| Formula | Case | Theory | Remark | ΔQ relative to Ni self-diffusion (ΔE_m − E_b, vacancy mechanism, E_b > 0 for attraction) [eV] |
|---|---|---|---|---|
| Zn on Ni's site in amorphous Ni55W45 | mean over sites | r2SCAN | this method missed its lab check; a learned potential made the glass; some hops end in hardly any well; only 1 site gave a value; sites were chosen for an easy hop of the host's atom | 0.12 |